According to transition-state theory on rev-vdW-DF2//r2SCAN+rVV10 (no better than guessing on published processes), the initial uptake of tetrakis(dimethylamido)zirconium with no inhibitor on pristine Co(0001) compared to a-SiO$_{2}$ with a surface OH density of 4.1 per nm² (precursor at 10 Pa) (remark: this method missed its lab check on sticking probabilities; first steps on ideal surfaces, not a film's selectivity; one patch of a glass that a learned potential made; the slab has a lower form; this approach missed its lab check on selectivity; uptake on Co(0001) may be too high; uptake on SiO2 may be too high) has a log10[uptake rate on Co(0001) / uptake rate on SiO$_{2}$] at 150 °C of 0.0, a log10[uptake rate on Co(0001) / uptake rate on SiO$_{2}$] at 250 °C of 0.0 and a log10[uptake rate on Co(0001) / uptake rate on SiO$_{2}$] at 350 °C of 0.0.